AuInSTe [Cm, no. 8] / PBEsol+D3(BJ) / electronic DOS in a window of about ±0.4 eV centered on the Fermi energy: 0.348 states/eV per atom
disilicon carbide [P2/m, no. 10], Va_C× center (next to 1 C), 24-atom host supercell / LAK / electronic DOS in a window of about ±0.4 eV centered on the Fermi energy: 0.163 states/eV per atom
NpCo₂Si₂ [I4/mmm, no. 139] / r2SCAN meta-GGA (remark: not the ground state) / electronic DOS in a window of about ±0.4 eV centered on the Fermi energy: 0.818 states/eV per atom / spin polarisation near the Fermi level: 40.43 % / largest on-site spin moment: 3.336 Bohr magnetons
Ba2ZnAl [R3m], (11-20) surface, 6.7 Å film / HSE06 hybrid DFT / work function φ: 2.6 eV
V₂Ru₃Fe₃ [R3m, no. 160], Ti_V center (14-fold site), on 1 of 8 sublattice sites / r2SCAN meta-GGA (remark: doubtful: it includes the strain energy of another functional's geometry) / substitution energy: -0.5 eV
In₂GaAl₃As₆ [P1, no. 1], Tl_Ga center, on 1 of 4 sublattice sites / HSE06 hybrid DFT / substitution energy: 1.1 eV
SrScIn [P4/nmm, no. 129], (100) face, 7.4 Å thick layer / DFT (PBEsol) / electronic DOS in a window of about ±0.2 eV centered on the Fermi energy: 1.115 states/eV per atom
RuIr₈, slab model of the (110) surface, ~12 Å slab cut parallel to {100} of the cubic parent structure, with Ni occupying the outermost Ir sites / HSE06 hybrid DFT / electronic DOS in a window of about ±0.2 eV centered on the Fermi energy: 0.735 states/eV per atom
Cu₃SbSe₄ [P-43m, no. 215], Sn_Sb center, on 1 of 4 sublattice sites / r²SCAN+SOC / electronic DOS in a window of about ±0.4 eV centered on the Fermi energy: 0.427 states/eV per atom
RuCrO₄ [Cmmm, no. 65] / DFT (PBEsol) / volume per atom: 10 Å³/atom
InAl₂NP₂ [Imm2, no. 44] / HSE06 hybrid DFT / heat of formation: -0.6 eV atom⁻¹
Ni₂Zr₃Ge₄ [C2/m, no. 12], Va_Ge× center (3-fold site), 27-atom host supercell / r²SCAN+SOC / electronic DOS in a window of about ±0.4 eV centered on the Fermi energy: 0.505 states/eV per atom
ruthenium monosulfide, Va_Ru× center in a sheet, 36-atom host supercell / vdW-DF3-opt2 (remark: doubtful) / work function φ: 4.9 eV
Ti₅Sn₃ [P6₃/mcm, no. 193], Pb_Sn center, on 1 of 12 sublattice sites / DFT (PBEsol) / electronic DOS in a window of about ±0.4 eV centered on the Fermi energy: 0.933 states/eV per atom
BaLaAu₄ [I-4m2, no. 119], (100) face, 8.4 Å thick layer / HISS / calculated band gap E_g: 0.0 eV
Fe₃Ga₂ [R-3m, no. 166], (11-20) face, 4.0 Å thick layer / r2SCAN meta-GGA (remark: doubtful: it includes the strain energy of another functional's geometry) / specific surface energy: 1.5 J/m²